1. As1 Au1 Cu1 K4 P1 (Cm): HSE06 ΔH_mix relative to K4AuCuAs2 (C2/m) and K4AuCuP2 (C2/m) 0.370 meV per atom